Simulation summary

r2SCAN gives orthorhombic MoWO4 in #65 (-1.5% uniaxial strain along [010]) a density of states at the Fermi level of 0.295 states/eV per atom, a strain energy of 5.242 meV per atom and a stress along the uniaxial loading direction (positive for tension) of -10.07 GPa.
PBE predicts that tetragonal Nb3GeO8 in #123 has a theoretical density of 6.213 g/cm³, an avg. NN distance r_NN of 2.106 Å, a cell parameter a of 3.533 Å and an average nearest-neighbor distance at the 8-coordinate Nb site of 2.151 Å.
PET-OMat-S (machine-learned potential) predicts that InGa2BSb4 in Pmm2 has an elastic Debye temperature θ_D of 239.9 K.
PBEsol predicts that CdZnO2 in Pmc21 has an average volume per atom of 13.9 Å³/atom.
PBE+D3(BJ) predicts that monoclinic HfSnS2Se2 in #10 has a calculated E_gap of 0.00 eV.
r2SCAN+D4 predicts that Ga2SeS in P-6m2 has an average volume per atom of 23.1 Å³/atom.
PBE+D3(BJ) predicts that trigonal Pt3TeSe5 in #156 has an E_form of -0.37 eV/atom.
PBE gives Ti3Co3B in Fd-3m a cell parameter a of 11.25 Å.
r2SCAN gives monoclinic Sc3BN4 in #6 (at 6 GPa) an average electron effective mass of 0.86 mₑ.
SevenNet-0 (machine-learned potential) gives tetragonal SnSi3Ge4 in #121 a lowest optical phonon frequency at Γ (imaginary shown as negative) of 85.45 1/cm.
PBEsol gives tetragonal AlScY2O6 in #123 a lowest optical phonon frequency at Γ (imaginary shown as negative) of -291.7 1/cm.
SCAN predicts that trigonal Nb2Ta2CN3 in #156 (+1.5% biaxial strain in the (0001) plane) has a density of states within about 0.2 eV of the Fermi energy of 0.258 states/eV per atom.
GFN1-xTB (tight binding) predicts that GaAl2P3 in Imm2 has a lowest optical phonon frequency at Γ (imaginary shown as negative) of 99.88 1/cm.
r2SCAN gives trigonal Cd5MgS6 in #156 (on the lattice of MgCd5Se6) a lowest optical phonon frequency at Γ (imaginary shown as negative) of 29.86 1/cm.
WC gives a 2D form of TiZrSe3Te (remark: doubtful: it includes the strain energy of another functional's geometry) an E_form of -1.10 eV/atom.
LAK gives tetragonal Ga3B2N5 in #119 (+4.5% shear strain between [001] and [110]) a hole effective mass m_h* harmonically averaged over directions of 0.533 mₑ, a strain energy of 10.60 meV per atom and a tangential stress of 7.925 GPa.